low-cristobalite SiO2(101) (single-silanol coverage: 4.9 nm⁻²), loss peak (mostly the Si-O stretch of O bonded to Ge and Si) in the infrared difference spectrum (after less before, reacting groups only, field normal to the surface, 20 cm-1 line width) of the step Ge-O-H* + Hf(NMe2)4 → Ge-O-Hf(NMe2)3* + HNMe2 (earlier: GeCl4 binds at O-H and loses Cl as HCl, then H2O replaces the grafted group's Cl with OH, releasing HCl (three times)), 1.6 nm² cell | r2SCAN+rVV10 (remark: not checked against measurements; the product may have lower forms) | IR band strength lost per cell, taken as that of one line with the same peak amplitude 250 km/mol